Compound; Space group; Case; Theory; Mean density of states in a window of roughly ±0.4 eV centred on EF [states/eV per atom]
tetragonal In3AsP2; P4mm, No. 99; -; GGA-PBEsol; 0.385
trigonal GeSi3C3Sn; P3m1, No. 156; neutral V(Si) center (next to 4 C), periodic cell with 32 atoms; RPBE; 0.162